Task: estimate the AM05 result for Fe2MnSi (Fm-3m).
Answer: E_form -0.41 eV per atom

Task: estimate the DFT-LDA result for B32 LiIn.
Answer: E_form -0.34 eV per atom